HSE06 hybrid DFT predicts that LaTaTcO6 in P1, triclinic has a theoretical band gap of 1.85 eV.
r2SCAN meta-GGA gives gamma′-TiNi3 a theoretical band gap of 0.00 eV.
r2SCAN meta-GGA predicts that NaSr2Al5P in Imm2, orthorhombic (spin-restricted) has a theoretical band gap of 0.00 eV.
r2SCAN meta-GGA predicts that Nd2CuTiO6 in P2_1/c, monoclinic (remark: 4f levels left out) has a theoretical band gap of 0.89 eV.
r2SCAN meta-GGA predicts that MgAl3GeN5 in Pc, monoclinic has a theoretical band gap of 4.15 eV.
r2SCAN meta-GGA gives TiW3Si2 in P1, triclinic a theoretical band gap of 0.00 eV.
r2SCAN+U predicts that Cu3GeSi2O9 in Pmma has a theoretical band gap of 2.63 eV.
Experimentally, MgSiO3 (enstatite, Pbca) has a band gap of 8.8 eV (300 K, normal-incidence specular reflectance). DD-r2SCANH predicts that MgSiO3 in C2/m, monoclinic has a theoretical band gap of 8.72 eV.